Calculated properties

Formula; Case; Method; Remark; Absolute value of the defect energy difference between the two domains [eV]
Si substituting for Hf at the 180° domain wall on (010) in ferroelectric orthorhombic (Pca2_1) Hf0.5Zr0.5O2; with the tetragonal pattern kept and the polar layers in register, cations ordered in planes that alternate along c, at -2% biaxial strain across the polar axis, charge 0, defect at (0, 0, 0) of the non-polar parent's cell, one defect per 53 Å² of wall; r2SCAN+rVV10; not checked against measurements; 0.004
Al in place of Zr paired with a vacancy of O at the 180° domain wall on (010) in polar orthorhombic (Pca21) ZrO2; with the tetragonal pattern reversed and the polar layers in register, which is locally Pbca, charge +1, defect at (0, 0, 0) and (-0.25, -0.25, -0.25) of the non-polar parent's cell, 3-fold O site, one defect per 54 Å² of wall; r2SCAN+rVV10; "not checked against measurements; the defect partly reverses its neighbours; the defect changes its form as the wall passes; uncorrected for its images' field, which can attract the wall"; 0.408
N substituting for O at the 180° domain wall on (010) in ferroelectric orthorhombic (Pca2_1) Hf0.5Zr0.5O2; with the tetragonal pattern kept and the polar layers in register, cations ordered in planes that alternate along c, at -1% biaxial strain across the polar axis, charge -1, defect at (0.25, 0.75, 0.25) of the non-polar parent's cell, 3-fold O site, one defect per 53 Å² of wall; HSE06 on r2SCAN+rVV10 geometries; "not checked against measurements; uncorrected for its images' field, which can attract the wall"; 0.030
Ta_Hf–N_O pair at the (100) 180° domain wall in Pca2₁ HfO2; with the tetragonal pattern reversed and the polar layers in register, charge 0, defect at (0, 0, 0) and (0.25, -0.25, 0.25) of the non-polar parent's cell, 3-fold O site, one defect per 51 Å² of wall; PBEsol on r2SCAN+rVV10 geometries; not checked against measurements; 0.001